Calculated properties

SbPo2Te2 in R-3m, (12-35) surface / r²SCAN+rVV10 / E_vac − EF 4.51 eV
monoclinic CsB3Se5 in P21/c, gap: HSE06, wavelength: 589, thickness: 500 / r²SCAN with independent particles and HSE06's gap / variation of the optical absorption onset with polarisation 0.21 eV / α at λ = 589 nm 0.00 per μm / theoretical maximum solar cell efficiency for a film 500 nm thick 1.5 % / high-frequency dielectric constant ε∞ in the independent-particle approximation 5.28 / Abbe value 17.5
rhombohedral Hf4NH5 in R3m / DFT (r2SCAN) / volume 9.9 Å3/atom
ScO in Pmmn / DFT (r2SCAN) / magnetization M 0.00 μB per atom